LDA gives orthorhombic In3P2As (Imm2, no. 44) a formation energy of -0.22 eV/atom. PBE+U gives orthorhombic Sn2MnK2O6 (C2221, no. 20) a formation energy of -1.93 eV/atom. PBEsol gives SnSi4Ge5 (I-4) a formation energy of 0.03 eV/atom. PBE predicts that YAu2Si2 (I4/mmm) has a formation energy of -0.57 eV/atom. PET-MAD-S 1.6 (machine-learned potential) predicts that trigonal SnGe (P-3m1, no. 164) has a formation energy of 0.03 eV/atom. PBE gives monoclinic Ga5As4Sb (Cm, no. 8) (remark: doubtful: it includes the strain energy of another functional's geometry) a formation energy of -0.29 eV/atom. MS2 predicts that monoclinic TaLaO4 (P21, no. 4) (remark: doubtful: it includes the strain energy of another functional's geometry) has a formation energy of -3.29 eV/atom. PBEsol gives monoclinic NbV2TiO8 (C2/m, no. 12) (remark: doubtful: it includes the strain energy of another functional's geometry) a formation energy of -2.75 eV/atom. RPBE gives La2Co3Cu3 (Pmmm) (remark: doubtful: it includes the strain energy of another functional's geometry) a formation energy of 0.39 eV/atom. PBEsol gives SiGeSeS3 (P1) a formation energy of -0.46 eV/atom. PBE+D3(BJ) predicts that monoclinic ZnCd2Cl6 (C2/m, no. 12) has a formation energy of -1.18 eV/atom. PW91 predicts that tetragonal SiIn (I-4m2, no. 119) (remark: doubtful: it includes the strain energy of another functional's geometry) has a formation energy of 0.43 eV/atom.